Computed values

Calculations on CaMgZn2Al (I-4m2) (+1.5% biaxial strain in the (001) plane) with r²SCAN+D3(BJ)-ATM (remark: doubtful) yield a strain energy E_s of 2.358 meV atom⁻¹.
With PET-OMAD-S (machine-learned potential), we obtain for La2YGe (P4/mmm) a compression modulus of 48 GPa.
With optB88-vdW, we obtain for HfTaRh2 (P-1) (remark: doubtful: it includes the strain energy of another functional's geometry) an E_f of -0.65 eV atom⁻¹.
Calculations on lanthanum lutetium oxide (LaLuO3) (Pnma) with PET-OMAD-S+D3(BJ) (machine-learned potential) yield an atomic volume of 14.3 Å³/atom.
With r2SCAN meta-GGA, we obtain for CsSnTeS2 (P1) a softest optical mode frequency at q = 0 (negative if unstable) of 35.65 cm^-1, a mean high-frequency relative permittivity of 5.065 and an orientationally averaged refractive index in the long-wavelength limit of 2.251.
With HSE06+BSE, we obtain for BeGeN2 (I-42d) (+1.6% biaxial strain in the (100) plane) a n at 589 nm including e–h interaction of 2.348.
With HSE06+D3, we obtain for Mg2In2S3Te2 (P-3m1) a calculated E_gap of 2.01 eV.
Calculations on Nb4Co4Ga2BiSb (I-4) with MACE-MPA-0 (machine-learned potential) (remark: without LO-TO splitting) yield a highest Γ-point phonon frequency of 253 cm^-1.
With PET-MAD-S 1.6 (machine-learned potential), we obtain for Tl2SCl6 (Immm) a modulus of rigidity (Hill average) of 9.40 GPa, a Young's modulus (Voigt–Reuss–Hill average) of 24.29 GPa, a Poisson's ratio (Hill) of 0.292, a polycrystalline longitudinal sound velocity of 2.627 km/s, a transverse wave speed c_T in a polycrystalline solid of 1.423 km/s and a θ_D from the mean sound velocity of 159.6 K.
Calculations on CsMg2Cd2As3 (P4mm) with AK13 yield a mean high-frequency relative permittivity of 7.028 and an orientationally averaged refractive index in the long-wavelength limit of 2.651.
Calculations on NaLiCu2Br4 (I222) with HSE06 hybrid DFT (remark: without LO-TO splitting) yield a highest Γ-point phonon frequency of 312 cm^-1.
With PET-OMAD-S (machine-learned potential), we obtain for Sn4S5 (I4/m) (+2.4% biaxial strain in the (110) plane) a softest optical mode frequency at q = 0 (negative if unstable) of 53.99 cm^-1.